{"formula": "MgZrAgAu", "sg": "F-43m", "xc": "r2SCAN", "rigidity modulus [GPa]": 38.4, "Young's modulus [GPa]": 104, "Poisson coefficient": 0.35, "crystallographic density Dx [g/cm³]": 9.31, "K [GPa]": 115, "universal anisotropic index": 1.5}
{"formula": "ZrSi2", "sg": "P6_222", "xc": "r2SCAN", "rigidity modulus [GPa]": 103, "Young's modulus [GPa]": 247, "Poisson coefficient": 0.20, "crystallographic density Dx [g/cm³]": 4.91, "K [GPa]": 135, "universal anisotropic index": 0.18, "observed": "ZrSi2 (Cmcm): Poisson's ratio 0.22, density 4.9 g/cm³ (theoretical density); ZrSi2 (orthorhombic, Cmcm): Young's modulus 234.8 GPa"}
{"formula": "Pd3Cu2Zn", "sg": "P-3m1", "xc": "r2SCAN", "rigidity modulus [GPa]": 59.3, "Young's modulus [GPa]": 159, "Poisson coefficient": 0.34, "crystallographic density Dx [g/cm³]": 10.6, "K [GPa]": 170, "universal anisotropic index": 2.3}
{"formula": "GaZr5S8", "sg": "C2/m", "xc": "r2SCAN", "rigidity modulus [GPa]": 28.8, "Young's modulus [GPa]": 73.3, "Poisson coefficient": 0.27, "crystallographic density Dx [g/cm³]": 4.22, "K [GPa]": 52.4, "universal anisotropic index": 0.64}
{"formula": "Fe2Al3Si3", "sg": "P2_1/c", "xc": "r2SCAN", "rigidity modulus [GPa]": 99.7, "Young's modulus [GPa]": 247, "Poisson coefficient": 0.24, "crystallographic density Dx [g/cm³]": 4.43, "K [GPa]": 155, "universal anisotropic index": 0.29}
{"formula": "HfNiIrPt", "sg": "Pmmm", "xc": "r2SCAN", "rigidity modulus [GPa]": 127, "Young's modulus [GPa]": 325, "Poisson coefficient": 0.28, "crystallographic density Dx [g/cm³]": 17.5, "K [GPa]": 243, "universal anisotropic index": 0.29}
{"formula": "LuPd2Sn", "sg": "Fm-3m", "xc": "r2SCAN", "rigidity modulus [GPa]": 32.5, "Young's modulus [GPa]": 89.8, "Poisson coefficient": 0.38, "crystallographic density Dx [g/cm³]": 11.4, "K [GPa]": 128, "universal anisotropic index": 0.69}
{"formula": "spinel MnCr2S4", "xc": "r2SCAN", "rigidity modulus [GPa]": 37.0, "Young's modulus [GPa]": 97.4, "Poisson coefficient": 0.32, "crystallographic density Dx [g/cm³]": 3.70, "K [GPa]": 88.2, "universal anisotropic index": 0.31}
{"formula": "La3GeBi", "sg": "Cmcm", "xc": "r²SCAN+rVV10", "rigidity modulus [GPa]": 27.9, "Young's modulus [GPa]": 69.6, "Poisson coefficient": 0.25, "crystallographic density Dx [g/cm³]": 7.03, "K [GPa]": 43.6, "universal anisotropic index": 0.89}
{"formula": "KNO2", "sg": "Cm", "xc": "r2SCAN", "rigidity modulus [GPa]": 5.1, "Young's modulus [GPa]": 13.9, "Poisson coefficient": 0.36, "crystallographic density Dx [g/cm³]": 1.95, "K [GPa]": 13.0, "universal anisotropic index": 8.5, "observed": "density 1.915 g/cm³ (monoclinic)"}
{"formula": "Li4ScOsO6", "sg": "C2", "xc": "r2SCAN", "rigidity modulus [GPa]": 61.1, "Young's modulus [GPa]": 152, "Poisson coefficient": 0.25, "crystallographic density Dx [g/cm³]": 5.29, "K [GPa]": 99.7, "universal anisotropic index": 1.3}
{"formula": "GeS", "sg": "P63mc", "xc": "r²SCAN+rVV10", "rigidity modulus [GPa]": 15.7, "Young's modulus [GPa]": 39.3, "Poisson coefficient": 0.25, "crystallographic density Dx [g/cm³]": 3.70, "K [GPa]": 17.4, "universal anisotropic index": 3.8, "observed": "GeS (alpha-SnS type, Pnma): bulk modulus 40.7 GPa; GeS (amorphous): density 3.31 g/cm³ (red-brown form, specific gravity)"}
{"formula": "C6H14O9", "sg": "C2/c", "xc": "r²SCAN+rVV10", "rigidity modulus [GPa]": 9.1, "Young's modulus [GPa]": 23.7, "Poisson coefficient": 0.30, "crystallographic density Dx [g/cm³]": 1.69, "K [GPa]": 17.1, "universal anisotropic index": 2.7}
{"formula": "BaIn2P2", "sg": "P21/m", "xc": "r²SCAN+rVV10", "rigidity modulus [GPa]": 29.5, "Young's modulus [GPa]": 73.2, "Poisson coefficient": 0.24, "crystallographic density Dx [g/cm³]": 5.24, "K [GPa]": 44.8, "universal anisotropic index": 0.92}
{"formula": "Ba3Sb2S7", "sg": "C2/c", "xc": "r²SCAN+rVV10", "rigidity modulus [GPa]": 18.2, "Young's modulus [GPa]": 45.1, "Poisson coefficient": 0.24, "crystallographic density Dx [g/cm³]": 4.21, "K [GPa]": 28.9, "universal anisotropic index": 0.26}
{"formula": "Ti2Co6C", "sg": "Fm-3m", "xc": "r2SCAN", "rigidity modulus [GPa]": 123, "Young's modulus [GPa]": 316, "Poisson coefficient": 0.28, "crystallographic density Dx [g/cm³]": 8.07, "K [GPa]": 244, "universal anisotropic index": 0.16}